Q: What does DFT-r2SCAN give for the (001) surface of O4 Ta1 Ti1 (P2/c) (t_film = 10.0 Å)?
A: The magnetic moment per atom is 0.17 μ_B/atom.

Q: What does DFT-r2SCAN give for Fe1 Ga1 Mn1 (I4mm) (remark: doubtful: it relaxed to a cell whose proportions differ from the given one's by over 8%)?
A: The magnetic moment per atom is 2.12 μ_B/atom.

Task: estimate the HISS result for Bi1 Ni2 O8 Sb1 (Imm2).
Answer: magnetic moment per atom 0.17 μ_B/atom

Q: What does DFT-HSE06 give for the (100) surface of Ag3 Mn1 Se4 (I-42m) (t_film = 8.8 Å)?
A: The magnetic moment per atom is 0.25 μ_B/atom.